DFT results

[GGA-PBEsol] tetragonal ScBaSe2F [P4/mmm, tetragonal]: formation energy = -2.48 eV atom⁻¹